DFT results

Sc5N4P (R-3m, #166)
functional: MACE-MPA-0 (machine-learned potential)
elastic stiffness constant C44: 119.9 GPa

ZnO, +1% axial strain in the [0001] direction
functional: PBE
remark: doubtful
average high-frequency dielectric constant: 5.636
measured: unstrained ZnO (wurtzite, P63mc): electronic permittivity = 3.7 (298 K)

InLiO (P4/mmm, #123)
functional: PBE
remark: doubtful: it includes the strain energy of another functional's geometry
formation energy: -1.08 eV/atom

ordered Sc0.5In0.5N (Pmmn, #59)
functional: PBE
atomic volume: 12.3 Å3/atom

Sr2ZrSnO6 (Amm2, #38)
functional: PBEsol+U
remark: doubtful
direction-averaged hole mass mh (harmonic mean): 1.361 mₑ

Pb2HfTiO6 (P4/mmm, #123)
functional: HSE06
computed lowest direct band-gap energy E_dir: 2.841 eV

ordered Hf0.25Ti0.75Si (Pm, #6), +1.2% (001) biaxial strain
functional: PET-OMat-S (machine-learned potential)
strain energy: 3.692 meV/atom
average in-plane stress (tensile positive): 3.134 GPa

InGaO3 (R32), -2.25% biaxial strain in the (0001) plane, other dimensions held
functional: PET-OMat-S (machine-learned potential)
strain energy: 17.05 meV/atom
average in-plane stress (tensile positive): -10.98 GPa

TiSnSe4, sheet, +1.6% biaxial strain in its plane
functional: PBE
avg. NN distance rNN: 2.627 Å
thickness t measured between outermost atomic centres: 3.103 Å
shortest Ti–X distance (X in the first shell): 2.604 Å
distance from titanium to the furthest atom in its first coordination sphere: 2.611 Å

ordered Nb0.25Ta0.75O2 (Immm, #71)
functional: LAK
remark: doubtful: it includes the strain energy of another functional's geometry
formation energy: -2.88 eV/atom

ordered In0.5Ga0.5N (I-42d, #122)
functional: MACE-MPA-0 (machine-learned potential)
ΔE relative to P-6m2: -259.9 meV/atom

VS2, two-dimensional (2D) nanosheet
functional: r²SCAN
wavenumber of the lowest-lying optical phonon at the Brillouin zone centre (negative if imaginary): 212.5 1/cm